At the harmonic transition-state theory on RPBE//rev-vdW-DF2 level, Al(C2H5)3F(ads) → Al(C2H5)3(ads) + F(ads) on RuAl(110) with mixed Al/Ru termination shows a log10 of the reverse reaction rate per site in s⁻¹ at unit coverages and 300 °C of 11.3. According to harmonic transition-state theory on r2SCAN+rVV10//rev-vdW-DF2, HCHO(ads) → HCO(ads) + H(ads) on Me-amd-precovered (3.1 nm⁻²) Ru(0001) (1.59 nm² cell, Me-amd: N,N'-dimethylacetamidinate) (remark: the same calculation in rev-vdW-DF2 missed its lab check on clean surfaces' barriers; an adsorbed state may be short-lived) has a log10 of the reverse reaction rate per site in s⁻¹ at unit coverages and 300 °C of 7.4. According to harmonic transition-state theory on optB88-vdW//rev-vdW-DF2, the reaction TiCpCl3* + H* → TiCpCl2* + HCl* on Si/Ti-terminated Ti5Si3(0001) (remark: the same calculation in rev-vdW-DF2 missed its lab check on barriers; the program warned about an electronic state; an adsorbate's ring lies on the surface, and has nearly left its metal; the path's real top is probably higher; only an estimate, as no saddle converged) has a log10 of the reverse reaction rate per site in s⁻¹ at unit coverages and 300 °C of 7.9. According to harmonic transition-state theory on rev-vdW-DF2, the surface reaction SiH3Cl* → SiH2Cl* + H* on the (111) face of NiSi with mixed Ni–Si termination and 1.9 preadsorbed OCH(CH3)CH2N(CH3)2 per nm² (1.54 nm² cell, dmap: 1-dimethylamino-2-propoxide) (remark: this method missed its lab check on clean surfaces' barriers; the layer rearranges into a lower form than its reference; the layer has a lower arrangement that the search missed) has a log10 of the reverse reaction rate per site in s⁻¹ at unit coverages and 300 °C of 3.6. According to harmonic transition-state theory on optB88-vdW//rev-vdW-DF2, the elementary step SiH3CH3* → SiH2CH3* + H* on the Si-terminated (110) surface of Mo3Si at a preadsorbed Si coverage of 17.7 nm⁻² (1.35 nm² cell) (remark: the same calculation in rev-vdW-DF2 missed its lab check on clean surfaces' barriers; the surface itself rearranges; the layer rearranges into a lower form than its reference; the search may have missed a lower arrangement of the layer) has a log10 of the reverse reaction rate per site in s⁻¹ at unit coverages and 300 °C of 1.3. At the harmonic transition-state theory on optB88-vdW//rev-vdW-DF2 level, the splitting of an adsorbed H2 molecule into 2 H adatoms on I-precovered Mo(321), I coverage 6.3 nm⁻² (1.11 nm² cell) (remark: the same calculation in rev-vdW-DF2 missed its lab check on clean surfaces' barriers; getting through the layer probably has a higher barrier; the saddle is mainly another motion than the bond's breaking) shows a log10 of the reverse reaction rate per site in s⁻¹ at unit coverages and 300 °C of 2.8 and a log10(sr) at 300 °C, with sr the reactive sticking coefficient without blocking by the layer of -3.0. At the harmonic transition-state theory on r2SCAN+rVV10//rev-vdW-DF2 level, the elementary step Ir(cyclo[CCHCHCHCH])(CO)2(ads) → Ir(CO)2(ads) + cyclo[CCHCHCHCH](ads) on the Ir(100) surface (remark: the same calculation in rev-vdW-DF2 missed its lab check on barriers) shows a log10 of the reverse reaction rate per site in s⁻¹ at unit coverages and 300 °C of 10.4. According to harmonic transition-state theory on optB88-vdW//rev-vdW-DF2, the reaction SiH3CH3* → SiH2CH3* + H* on Ru/Si-terminated CsCl-type RuSi(110) precovered with 2.1 tmm per nm² (0.97 nm² cell, tmm: trimethylenemethane) (remark: the same calculation in rev-vdW-DF2 missed its lab check on clean surfaces' barriers) has a log10 of the reverse reaction rate per site in s⁻¹ at unit coverages and 300 °C of 8.2 and a log10(sr) at 300 °C, with sr the reactive sticking coefficient without blocking by the layer of 0.0. At the harmonic transition-state theory on RPBE//rev-vdW-DF2 level, SiH2Cl2* dissociation to SiHCl2* + H* on the (111) face of Si-terminated CoSi2 carrying 1.8 PF3 per nm² (1.12 nm² cell) shows a log10 of the reverse reaction rate per site in s⁻¹ at unit coverages and 300 °C of 2.4 and a log10(sr) at 300 °C, with sr the reactive sticking coefficient without blocking by the layer of -10.8. According to harmonic transition-state theory on r2SCAN+rVV10//rev-vdW-DF2, SiH3Cl(ads) → SiH3(ads) + Cl(ads) over EtCp-precovered (1.9 per nm²) Co/Si-terminated CoSi(100) (1.56 nm² cell) (remark: the same calculation in rev-vdW-DF2 missed its lab check on clean surfaces' barriers; the slab's lower magnetic state isn't used) has a log10 of the reverse reaction rate per site in s⁻¹ at unit coverages and 300 °C of 6.8 and a log10(sr) at 300 °C, with sr the reactive sticking coefficient without blocking by the layer of 0.0. At the harmonic transition-state theory on RPBE//rev-vdW-DF2 level, the reaction TaCp(CO)2* → TaCp(CO)* + CO* on N-terminated ε-TaN(10-11) shows a log10 of the reverse reaction rate per site in s⁻¹ at unit coverages and 300 °C of 10.1. According to harmonic transition-state theory on optB88-vdW//rev-vdW-DF2, the reaction Pt(MeCp)* + O* → Pt(cyclo[C(CH2)CHCHCHCH])* + OH* on Pt(111) (remark: the same calculation in rev-vdW-DF2 missed its lab check on barriers; an adsorbate's ring lies on the surface, and has nearly left its metal; the barrier may be too low, as DFT didn't follow the whole path) has a log10 of the reverse reaction rate per site in s⁻¹ at unit coverages and 300 °C of 5.6. According to harmonic transition-state theory on r2SCAN+rVV10//rev-vdW-DF2, the bond-breaking step NH3* → NH2* + H* on fluorine-precovered rhodium (111), 11.9 F nm⁻² (1.01 nm² cell) (remark: the same calculation in rev-vdW-DF2 missed its lab check on clean surfaces' barriers; the layer rearranges into a higher form than its reference, and a lower one may exist; the slab's lower magnetic state isn't used) has a log10 of the reverse reaction rate per site in s⁻¹ at unit coverages and 300 °C of 8.8. At the harmonic transition-state theory on optB88-vdW//rev-vdW-DF2 level, the surface reaction TiF4* + SiI3* → TiF3* + SiFI3* on an Si/Ti-terminated (131) slab of the C54 polymorph of TiSi2 (axes a < b < c) (remark: the same calculation in rev-vdW-DF2 missed its lab check on barriers; an adsorbate has partly split; close to its periodic image, so may depend on the cell's size; only an estimate, as no saddle converged) shows a log10 of the reverse reaction rate per site in s⁻¹ at unit coverages and 300 °C of 1.0. At the harmonic transition-state theory on optB88-vdW//rev-vdW-DF2 level, the surface reaction Al(CH3)2(ads) + Ti(CH3)Cl3(ads) → Al(CH3)2Cl(ads) + Ti(CH3)Cl2(ads) on Al-terminated Al3Ti(110) (remark: the same calculation in rev-vdW-DF2 missed its lab check on barriers; an adsorbate has partly split; further bonds break past the saddle) shows a log10 of the reverse reaction rate per site in s⁻¹ at unit coverages and 300 °C of 11.4. At the harmonic transition-state theory on RPBE//rev-vdW-DF2 level, the reaction SiHBr3* → SiHBr2* + Br* on Si-terminated Mo5Si3(110) shows a log10 of the reverse reaction rate per site in s⁻¹ at unit coverages and 300 °C of -6.9 and a base-10 logarithm of the reactive sticking coefficient at 300 °C of -11.4. At the harmonic transition-state theory on rev-vdW-DF2 level, the reaction WCl* → W* + Cl* on Si-terminated tetragonal WSi2(112) precovered with 12.1 Si per nm² (1.24 nm² cell) (remark: this method missed its lab check on clean surfaces' barriers; the surface itself rearranges; the layer rearranges into a higher form than its reference, and a lower one may exist) shows a log10 of the reverse reaction rate per site in s⁻¹ at unit coverages and 300 °C of 6.6. According to harmonic transition-state theory on optB88-vdW//rev-vdW-DF2, Cl transfer to the surface (SiHCl3* → SiHCl2* + Cl*) on the Si-terminated (112) slab of tetragonal MoSi2 with a preadsorbed Mo layer of 19.4 atoms nm⁻² (1.24 nm² cell) (remark: the same calculation in rev-vdW-DF2 missed its lab check on clean surfaces' barriers; the surface itself rearranges; the layer rearranges into a lower form than its reference; a pose with a barely broken bond is lower; an adsorbed state may be short-lived; no saddle was found on the path; further bonds break past the saddle) has a log10 of the reverse reaction rate per site in s⁻¹ at unit coverages and 300 °C of -17.6. According to harmonic transition-state theory on RPBE//rev-vdW-DF2, the reaction Ti(cyclo[CCHCHCHCH])(CH3)2(Cp)* → Ti(CH3)2(Cp)* + cyclo[CCHCHCHCH]* on Si-terminated TiSi(210) (axes b < c < a) has a log10 of the reverse reaction rate per site in s⁻¹ at unit coverages and 300 °C of -1.5. According to harmonic transition-state theory on RPBE//rev-vdW-DF2, the elementary step W((CH3)3CN)(ads) → W(ads) + (CH3)3CN(ads) on the W(110) surface has a log10 of the reverse reaction rate per site in s⁻¹ at unit coverages and 300 °C of 3.2. At the harmonic transition-state theory on r2SCAN+rVV10//rev-vdW-DF2 level, the reaction Cu(CH3N(CH2)CH2CH(CH3)O)(dmap)* → Cu(dmap)* + CH3N(CH2)CH2CH(CH3)O* on Al/Cu-terminated θ-CuAl2(101) (dmap: 1-dimethylamino-2-propoxide) (remark: the same calculation in rev-vdW-DF2 missed its lab check on barriers; the surface itself rearranges; no saddle was found on the path) shows a log10 of the reverse reaction rate per site in s⁻¹ at unit coverages and 300 °C of 2.4. At the harmonic transition-state theory on RPBE//rev-vdW-DF2 level, the reaction HI* → H* + I* on Ni-terminated δ-Ni2Si(100) (axes b < a < c) precovered with 6.7 I per nm² (1.05 nm² cell) (remark: the barrier may be too high, as the path starts above the reactants' lowest state; the saddle is mainly another motion than the bond's breaking) shows a log10 of the reverse reaction rate per site in s⁻¹ at unit coverages and 300 °C of 6.3. At the harmonic transition-state theory on RPBE//rev-vdW-DF2 level, the reaction O2* → 2 O* on Al-terminated D023-ZrAl3(110) (remark: it probably has a faster way to split; no saddle, as the path falls straight to the products; a reactant or product has no intact minimum) shows a log10 of the reverse reaction rate per site in s⁻¹ at unit coverages and 300 °C of -29.9. According to harmonic transition-state theory on r2SCAN+rVV10//rev-vdW-DF2, the reaction AlH(CH3)2* → AlH(CH3)* + CH3* on Al/Ni-terminated NiAl(110) precovered with 3.7 (Cp) per nm² (1.64 nm² cell) (remark: the same calculation in rev-vdW-DF2 missed its lab check on clean surfaces' barriers; the barrier may be far too high, as the path may not begin at the reactant's lowest pose) has a log10 of the reverse reaction rate per site in s⁻¹ at unit coverages and 300 °C of 10.6. At the harmonic transition-state theory on optB88-vdW//rev-vdW-DF2 level, the elementary step CHC* → C2* + H* on the Si-terminated (10-12) surface of NbSi2 at a preadsorbed Si coverage of 11.7 nm⁻² (1.53 nm² cell) (remark: the same calculation in rev-vdW-DF2 missed its lab check on clean surfaces' barriers; the surface itself rearranges; the layer rearranges into a lower form than its reference; the layer has a lower arrangement that the search missed; the barrier may be too high, as the path starts above the reactants' lowest state; a lower path, on which other bonds change too, may exist) shows a log10 of the reverse reaction rate per site in s⁻¹ at unit coverages and 300 °C of 0.0.